Simulation summary

crystal  symmetry  case  method  mean atomic volume [Å^3/atom]
Hf4TiC5  R-3m  -  r2SCAN  12.0
Fr3CsBrCl3  No. 38  -  r²SCAN+rVV10  44.9
barium gold selenide BaAu4Se3  No. 63  -  PBEsol  23.0
C10H4F2O2Te  Pnma  -  HSE06+D3  12.5
GdKSe2  R-3m  -  PBEsol  28.7
Ag-Au-Cu-Sn compound AgAu7CuSn2  No. 8  -2.25% [100] uniaxial strain  PET-OMat-S (machine-learned potential)  19.2
Sn3Hf3C4Ge2  P3m1  at 1 GPa  CHGNet 0.3.0 (machine-learned potential)  18.9
SrCaSnP2  Cmc21  -  r2SCAN  27.0